DFT results

| Formula | Case | Theory | Remark | Result |
|---|---|---|---|---|
| glassy Zr₀.₁₆₆₇Si₀.₁₆₆₇O₀.₆₆₆₇ | niobium-on-zirconium substitution, avg. over sites | HSE | this method failed its lab check; a learned potential made the glass | (+/0) donor level above the valence band 3.68 eV; (+/0) donor level below the conduction band 1.88 eV; (0/-) acceptor level above the valence band 4.63 eV; (0/-) acceptor level below the conduction band 0.94 eV |
| glassy Nb₀.₂₈₅₇O₀.₇₁₄₃ | aluminum-on-niobium substitution, avg. over sites | r²SCAN | the same calculation in HSE06 failed its lab check; a learned potential made the glass | (0/-) acceptor level above the valence band 1.39 eV; (-/2-) double acceptor level above the valence band 0.46 eV; (0/2-) transition level above the valence band 0.93 eV |
| glassy Ti₀.₃₃₃₃O₀.₆₆₆₇ | sodium at an interstitial site, avg. over sites | r²SCAN | the same calculation in HSE06 failed its lab check; a learned potential made the glass | (+/0) donor level above the valence band 2.84 eV |
| glassy Ta₀.₂₈₅₇O₀.₇₁₄₃ | gold-on-tantalum substitution, avg. over sites | HSE | this method failed its lab check; a learned potential made the glass | (0/-) acceptor level above the valence band 2.08 eV; (0/-) acceptor level below the conduction band 2.80 eV; (-/2-) double acceptor level above the valence band 1.57 eV; (-/2-) double acceptor level below the conduction band 3.31 eV; (2-/3-) triple acceptor level above the valence band 3.21 eV; (2-/3-) triple acceptor level below the conduction band 1.67 eV |
| glassy Al₀.₂₈₅₇Mg₀.₁₄₂₉O₀.₅₇₁₄ | chlorine at an interstitial site, avg. over sites | r²SCAN | the same calculation in HSE06 failed its lab check; a learned potential made the glass | (+/0) donor level above the valence band 0.48 eV; (0/-) acceptor level above the valence band 0.47 eV; (+/-) transition level above the valence band 0.48 eV |
| amorphous ZrO2 | Na on Zr's site, mean over sites | HSE | this method failed its lab check; a learned potential made the glass | (-/2-) double acceptor level above the valence band 2.36 eV; (-/2-) double acceptor level below the conduction band 2.85 eV; (2-/3-) triple acceptor level above the valence band 1.55 eV; (2-/3-) triple acceptor level below the conduction band 3.66 eV; (-/3-) transition level above the valence band 1.95 eV; (-/3-) transition level below the conduction band 3.25 eV |
| glassy In₀.₄O₀.₆ | ruthenium-on-indium substitution, avg. over sites | HSE | this method failed its lab check; a learned potential made the glass; only 3 of 6 sites gave a value; often metastable | (0/-) acceptor level above the valence band 3.28 eV; (0/-) acceptor level below the conduction band -1.08 eV; (+/-) transition level above the valence band 2.98 eV; (+/-) transition level below the conduction band -0.78 eV |
| glassy Sn₀.₃₃₃₃O₀.₆₆₆₇ | tungsten-on-tin substitution, avg. over sites | r²SCAN | the same calculation in HSE06 failed its lab check; a learned potential made the glass; only 2 of 6 sites gave a value | (2+/+) double donor level above the valence band 1.77 eV |
| glassy Y₀.₄O₀.₆ | tungsten-on-yttrium substitution, avg. over sites | HSE | this method failed its lab check; a learned potential made the glass | (3+/2+) triple donor level above the valence band 2.77 eV; (3+/2+) triple donor level below the conduction band 2.38 eV; (2+/+) double donor level above the valence band 3.37 eV; (2+/+) double donor level below the conduction band 1.79 eV; (+/0) donor level above the valence band 3.72 eV; (+/0) donor level below the conduction band 1.44 eV |
| glassy Si₀.₃₆₃₆N₀.₁₈₁₈O₀.₄₅₄₅ | fluorine at an interstitial site, avg. over sites | r²SCAN | the same calculation in HSE06 failed its lab check in oxides; a learned potential made the glass | (0/-) acceptor level above the valence band 0.76 eV |
| amorphous HfO2 | Ce on Hf's site, mean over sites | HSE | this method failed its lab check; a learned potential made the glass; the carrier often lies away from the defect | (+/0) donor level above the valence band 0.88 eV; (+/0) donor level below the conduction band 4.74 eV |
| glassy Al₀.₂₅Hf₀.₁₂₅O₀.₆₂₅ | chromium-on-aluminum substitution, avg. over sites | r²SCAN | the same calculation in HSE06 failed its lab check; a learned potential made the glass | (3+/2+) triple donor level above the valence band 0.11 eV; (2+/+) double donor level above the valence band 0.54 eV; (+/0) donor level above the valence band 1.62 eV; (0/-) acceptor level above the valence band 3.35 eV |